Computed values

crystal & space group & case & theory & remark & result \\
\hline
orthorhombic scandium tungstate & - & F incorporated on the O sublattice, defect on 8d at 0.17, 0.36, 0.2, under the growth conditions where it forms most easily & r²SCAN with HSE06 band edges & - & ΔE_f(q = +1) with the Fermi energy at the VBM -2.14 eV; ΔE_f(q = 0) with the Fermi energy at the VBM 2.10 eV; ΔE_f(q = -1) with the Fermi energy at the VBM 7.41 eV \\
YbRh2Ge2 (ytterbium rhodium germanide) & I4/mmm & (101) slab, outermost layer Rh, subsurface Ge & r2SCAN & - & vacuum work function 4.8 eV \\
Ba4Hf3O10 & I4/mmm & interstitial Hf & DD-RSH-CAM & - & (4+/2+) transition level above the valence band 5.37 eV; (4+/2+) transition level below the conduction band 1.06 eV \\
intermetallic Ce3In & Pm-3m & isolated Nb solute atom & r2SCAN & it replaces Ce; with a chemical potential of -0.15 eV for the replaced atom & dissolution energy from the elemental solute 1.09 eV \\